Li2CaO2 (P-3m1) by DFT-r2SCAN → density 2.74 g cm⁻³, signed distance to the hull of all other phases (positive above) 26 meV atom⁻¹, atomisation energy per atom 4.63 eV per atom
orthorhombic Cu3TaTe2Se2 (Cmm2) by r2SCAN+D4 → density 6.75 g cm⁻³
Mg5SiAs2 (R-3m) by DFT-r2SCAN → density 2.93 g cm⁻³
orthorhombic BeCN2 (Pbcm) by r2SCAN+rVV10 → density 2.30 g cm⁻³, signed distance to the hull of all other phases (positive above) 20 meV atom⁻¹, atomisation energy per atom 5.92 eV per atom